Computed values

| crystal | case | method | remark | result |
|---|---|---|---|---|
| interstitial F in amorphous InGaZnO4 (cooled at 3 K/ps) | Fermi level at the conduction band minimum, against ½F2 | DD-PBE0 | a learned potential made the glass; not checked against measurements | standard deviation of the defect formation energy across sites (q = -1) 0.21 eV |
| substitutional F at the O site in a-InGaZnO with In:Ga:Zn = 3:1:1 | Fermi level at the conduction-band minimum, relative to ½F2 and ½O2 | r²SCAN | a learned potential made the glass; not checked against measurements; some sites trap no further electrons | standard deviation of the defect formation energy across sites (q = +1) 0.34 eV |
| interstitial Cl in a non-crystalline In-Ga-Zn mixed oxide (In:Ga:Zn = 4:1:1 by moles of metal) | EF at the CBM, referenced to ½Cl2 | HSE06 (relaxed in HSE06) | a learned potential made the glass; not checked against measurements | standard deviation of the defect formation energy across sites (q = -1) 0.40 eV |
| N dopant at the O site of amorphous In-Zn-O with cation ratio In:Zn = 2:1 | Fermi level at the conduction-band minimum, relative to ½N2 and ½O2 | DD-PBE0 | a learned potential made the glass; not checked against measurements, and a related check on crystals missed; a single hole may be bound too weakly | standard deviation of the defect formation energy across sites (q = 0) 0.21 eV |
| an O vacancy holding one H in amorphous In-Ga-Zn oxide (In:Ga:Zn = 1:1:2) | Fermi level at the conduction band minimum, against ½O2 and ½H2 | DD-PBE0 | a learned potential made the glass; not checked against measurements; some of its traps are shallow in r2SCAN, and may ionise in a larger cell | standard deviation of the defect formation energy across sites (q = -1) 0.54 eV |
| an O vacancy in amorphous In-Ga oxide (In:Ga = 2:1) | Fermi level at the conduction band minimum, against ½O2 | DD-PBE0 | a learned potential made the glass; not checked against measurements | standard deviation of the defect formation energy across sites (q = +2) 0.66 eV |
| N on O's site in amorphous In-Zn oxide (In:Zn = 1:5) | Fermi level at the conduction band minimum, against ½N2 and ½O2 | HISS | a learned potential made the glass; not checked against measurements, and a related check on crystals missed; a single hole may be bound too weakly | standard deviation of the defect formation energy across sites (q = 0) 0.14 eV |
| substitutional F at the O site in a-InGaZnO with In:Ga:Zn = 3:1:2 | Fermi level at the conduction-band minimum, relative to ½F2 and ½O2 | HISS | a learned potential made the glass; not checked against measurements; some sites trap no further electrons; some of its traps are shallow in r2SCAN, and may ionise in a larger cell | standard deviation of the defect formation energy across sites (q = -1) 0.73 eV |
| O vacancy occupied by a single H atom in amorphous In-Ga-Zn-O (In:Ga:Zn = 1:3:6) | Fermi level at the conduction-band minimum, relative to ½O2 and ½H2 | HSE06 | a learned potential made the glass; not checked against measurements; some of its traps are shallow in r2SCAN, and may ionise in a larger cell | standard deviation of the defect formation energy across sites (q = -1) 0.34 eV |
| O vacancy occupied by a single H atom in amorphous In-Sn-Zn-O (In:Sn:Zn = 3:1:2) | Fermi level at the conduction-band minimum, relative to ½O2 and ½H2 | DD-PBE0 | a learned potential made the glass; not checked against measurements; some of its traps are shallow in r2SCAN, and may ionise in a larger cell | standard deviation of the defect formation energy across sites (q = -1) 0.84 eV |
| F dopant at the O site of amorphous In-Zn-O with cation ratio In:Zn = 1:2 | Fermi level at the conduction-band minimum, relative to ½F2 and ½O2 | r²SCAN | a learned potential made the glass; not checked against measurements; some sites trap no further electrons | standard deviation of the defect formation energy across sites (q = +1) 0.27 eV |
| substitutional N at the O site in a-InGaZnO with In:Ga:Zn = 3:2:1 | Fermi level at the conduction-band minimum, relative to ½N2 and ½O2 | HISS | a learned potential made the glass; not checked against measurements, and a related check on crystals missed; a single hole may be bound too weakly | standard deviation of the defect formation energy across sites (q = 0) 0.27 eV |
| O vacancy occupied by a single H atom in amorphous In-Ga-Zn-O (In:Ga:Zn = 2:1:1) | Fermi level at the conduction-band minimum, relative to ½O2 and ½H2 | HISS | a learned potential made the glass; not checked against measurements; some of its traps are shallow in r2SCAN, and may ionise in a larger cell | standard deviation of the defect formation energy across sites (q = -1) 0.56 eV |
| V_O in amorphous In-Ga-O (In:Ga = 3:1 at. ratio) | EF at the CBM, referenced to ½O2 | HSE06 (relaxed in HSE06) | a learned potential made the glass; not checked against measurements | standard deviation of the defect formation energy across sites (q = +2) 0.57 eV |
| O vacancy occupied by a single H atom in amorphous In-Ga-Zn-O (In:Ga:Zn = 10:1:1) | Fermi level at the conduction-band minimum, relative to ½O2 and ½H2 | HSE06 (relaxed in HSE06) | a learned potential made the glass; not checked against measurements | standard deviation of the defect formation energy across sites (q = +1) 0.32 eV |
| N dopant at the O site of amorphous In-Ga-O with cation ratio In:Ga = 1:2 | Fermi level at the conduction-band minimum, relative to ½N2 and ½O2 | HSE06 (relaxed in HSE06) | a learned potential made the glass; not checked against measurements, and a related check on crystals missed | standard deviation of the defect formation energy across sites (q = +1) 0.45 eV; standard deviation of the defect formation energy across sites (q = 0) 0.33 eV; standard deviation of the defect formation energy across sites (q = -1) 0.42 eV |
| doubly H-occupied O vacancy in amorphous indium gallium zinc oxide (In:Ga:Zn = 4:2:3) | Fermi level at the conduction-band minimum, relative to ½O2 and ½H2 | HISS | a learned potential made the glass; not checked against measurements | standard deviation of the defect formation energy across sites (q = +2) 0.43 eV; standard deviation of the defect formation energy across sites (q = 0) 0.55 eV |
| V_O containing one H in a-In2O3 | Fermi level at the conduction-band minimum, relative to ½O2 and ½H2 | HISS | a learned potential made the glass; not checked against measurements; only 7 of 21 sites gave a value; some of its traps are shallow in r2SCAN, and may ionise in a larger cell | standard deviation of the defect formation energy across sites (q = -1) 0.56 eV |
| an O vacancy holding one H in amorphous In-Ga-Zn oxide (In:Ga:Zn = 1:4:1) | Fermi level at the conduction band minimum, against ½O2 and ½H2 | HISS | a learned potential made the glass; not checked against measurements; some of its traps are shallow in r2SCAN, and may ionise in a larger cell | standard deviation of the defect formation energy across sites (q = -1) 0.47 eV |
| interstitial H in amorphous In-Ga-Zn oxide (In:Ga:Zn = 1:2:1) | Fermi level at the conduction band minimum, against ½H2 | r²SCAN | a learned potential made the glass; not checked against measurements; some of its traps are shallow in r2SCAN, and may ionise in a larger cell | standard deviation of the defect formation energy across sites (q = -1) 0.38 eV |
| interstitial F in a non-crystalline In-Ga-Zn mixed oxide (In:Ga:Zn = 2:3:1 by moles of metal) | EF at the CBM, referenced to ½F2 | DD-PBE0 | a learned potential made the glass; not checked against measurements | standard deviation of the defect formation energy across sites (q = -1) 0.31 eV |
| interstitial O in a non-crystalline In-Ga-Zn mixed oxide (In:Ga:Zn = 5:1:6 by moles of metal) | EF at the CBM, referenced to ½O2 | HISS | a learned potential made the glass; not checked against measurements, and a related check on crystals missed | standard deviation of the defect formation energy across sites (q = 0) 0.33 eV; standard deviation of the defect formation energy across sites (q = -2) 0.41 eV |
| O interstitial in amorphous Ga2O3 | EF at the CBM, referenced to ½O2 | HSE06 (relaxed in HSE06) | a learned potential made the glass; not checked against measurements, and a related check on crystals missed | standard deviation of the defect formation energy across sites (q = 0) 0.26 eV; standard deviation of the defect formation energy across sites (q = -1) 0.34 eV; standard deviation of the defect formation energy across sites (q = -2) 0.40 eV |
| H_i in a-Ga-Zn-O (Ga:Zn = 1:5) | EF at the CBM, referenced to ½H2 | HSE06 | a learned potential made the glass; not checked against measurements; some of its traps are shallow in r2SCAN, and may ionise in a larger cell | standard deviation of the defect formation energy across sites (q = -1) 0.28 eV |